First-principles data

β-Si3N4(0001) (6.0 NH2/nm², 6.0 NH/nm²), C atom (in C2F3O2, which has no bond to the surface; bonded to 3 F and C) of reacted CF3COOH (split into C2F3O2 (with no bond to the surface) and H (on N)), surface coverage 0.67 nm⁻² by r2SCAN ΔSCF on r2SCAN+rVV10 geometries (remark: not checked against measurements; other products may be lower) → core-level C 1s binding-energy shift (relative to C bonded to 3 F and C in gaseous CF3COOH) -3.14 eV, initial-state part of the C 1s shift (relative to C bonded to 3 F and C in gaseous CF3COOH) -1.92 eV, final-state (screening) part of the C 1s shift (relative to C bonded to 3 F and C in gaseous CF3COOH) -1.22 eV
RuCl⁻ + H dissociation channel of electron attachment to an isolated RuHCl molecule by B2GP-PLYP-D3(BJ)//ωB97X-D3(BJ) (remark: not checked against measurements; a ground state's spin is unsure) → thermochemical threshold energy at 0 K 0.90 eV
Ru monomer on W(211) by PBEsol → distance to the nearest W atom (at the easiest hop's saddle) 2.44 Å, height above the clean surface's outermost atom (at the easiest hop's saddle) 1.18 Å, Bader charge (at the easiest hop's saddle) -0.53 e, magnitude of its Hirshfeld spin moment (at the easiest hop's saddle) 0.00 μB
monoclinic (P21/c) HfO2 with Sc on 6.25% of cation sites and F on 3.12% of anion sites, zero pressure, one Hf30Sc2O62F2 SQS by HSE06 on r2SCAN+rVV10 geometries (remark: not checked against measurements) → calculated band gap (counting any defect levels) 5.75 eV
amorphous InGaZnO4 of low density (5.24 g/cm³), O atom (bonded to 2 In, 1 Ga and 1 Zn; 3.05 Å from the defect) at an O vacancy holding one H (charge -1; as H on metal; the missing O was bonded to 2 Ga and 1 Zn; nearest metals Ga at 1.4 Å, Ga at 1.4 Å, Zn at 1.9 Å, Ga at 3.8 Å and In at 3.8 Å) by r2SCAN (remark: such values missed their lab check; a learned potential made the glass; metals trap two of the electrons, and in HSE06 such forms are almost never as stable as charge +1) → quadrupole coupling C_Q of ¹⁷O -2.58 MHz, field-gradient asymmetry η 0.33
C [Fd-3m], interstitial N, in its lowest form at each charge by HSE06 → transition level above valence band (0/-1) 4.02 eV, pressure coefficient of the transition level's height above the valence band (0/-1) 1 meV/GPa, pressure coefficient of the transition level's depth below the conduction band (0/-1) 4 meV/GPa
La in place of Hf paired with a vacancy of O at the head-to-tail 90° domain wall on (011) in polar orthorhombic (Pca21) Hf0.5Zr0.5O2, a twin that exchanges b and c, by the operation (a,c,b), cations ordered in planes that alternate along a, charge +1, defect at (0, 0, 0) and (0.25, -0.25, -0.25) of the non-polar parent's cell, 3-fold O site, one defect per 75 Å² of wall by LDA on r2SCAN+rVV10 geometries (remark: not checked against measurements; the periodic cell distorts the wall's potential step; the wall slides freely from some places; uncorrected for its images' field, which can attract the wall) → binding energy to the wall (positive if they attract) 0.641 eV
non-crystalline In–Ga–Zn oxide with [In]:[Ga]:[Zn] = 3:1:1, In atom (bonded to 6 O; 3.38 Å from the defect) at an O vacancy holding two H (charge 0; as two H on metals; the missing O was bonded to 1 In and 3 Zn; nearest metals Zn at 1.9 Å, Zn at 2.1 Å, In at 2.1 Å, Zn at 2.8 Å and Zn at 3.3 Å) by LAK on r2SCAN geometries (remark: such values missed their lab check, which had only other elements; a learned potential made the glass) → quadrupole coupling C_Q of ¹¹⁵In 169 MHz